DFT results

We ran r2SCAN on Mo(Si) Σ3 (112)/[1-10] symmetric tilt grain boundary, bcc Mo host with Si at the boundary (replacing the most tightly squeezed molybdenum atom, one solute atom for every 0.73 nm²) (remark: this method missed its lab check) and found that its E_seg relative to a substitutional site in bulk Mo (negative if bound) is 0.08 eV.
When F at the Mo(110)/TiN(111) coincidence interface with Ti-terminated TiN (ground-state interstitial site, one solute per 0.98 nm² of interface, 14:13 surface-cell match, rotation angle 0.8°, TiN under 0.2% and -2.7% in-plane strain) is calculated with r2SCAN (remark: not checked against measurements; an idealized interface, with no sites tried inside the TiN), the E_seg relative to a substitutional site in bulk Mo (negative if bound) is -3.04 eV.